First-principles data

With r²SCAN, we obtain for Cs3Ag2Cl2Br3 [I4/mmm] (+2% uniaxial strain along [110], other dimensions held) an elastic strain energy of 1.631 meV atom⁻¹ and an applied uniaxial stress (σ > 0 for tension) of 0.676 GPa.
With GGA-PBEsol, we obtain for ordered Hf0.5Zr0.5O2 [No. 115] a volume per atom of 11 Å3/atom.
Calculations on In3AlCa2O8 [No. 6] with GGA-PBEsol yield an incompressibility of 123 GPa.
Calculations on PbAgSc [No. 216] with r²SCAN yield an E_f of -0.3 eV/atom.
With GGA-PBEsol, we obtain for YAgCa2 [No. 99] (remark: without LO-TO splitting) a highest optical phonon frequency at Γ of 161 1/cm.
With PET-OMAD-S (machine-learned potential), we obtain for Ta2Ti2GeSi [P4mm] (remark: without LO-TO splitting) a highest optical phonon frequency at Γ of 394 1/cm.
With HSE03, we obtain for Al4FeMn3 [No. 123] (under biaxial strain of +1.5% in the (110) plane) (remark: doubtful: it relaxed to a cell whose proportions differ from the given one's by over 8%) a net magnetic moment μ of 1.7 Bohr magnetons per atom.
Calculations on ordered Hg0.25Zn0.75S [No. 215] with DFT-LDA yield a birefringence Δn (ne − no) of 0.000 and a wavenumber of the lowest-lying optical phonon at the Brillouin zone centre (negative if imaginary) of 48.15 1/cm.